crystal; space group; case; theory; remark; defect–dislocation interaction energy at EF = Eg/2 above the VBM, attraction counted as positive, charge +1 at the core and 0 in bulk [eV]
SiC; P6₃mc; N interstitial at the C-core 30° basal Shockley partial dislocation, 4H polytype, Burgers vector 1/3⟨1-100⟩, line along ⟨11-20⟩, glide plane (0001), core structure: glide set, with its core atoms paired along the line, one defect per 12.3 Å of line; dielectric-dependent r2SCAN hybrid on r2SCAN geometries; "the same calculation in r2SCAN missed its lab check in Si; the core shifts or is rebuilt, so it depends on the defects' spacing"; 3.27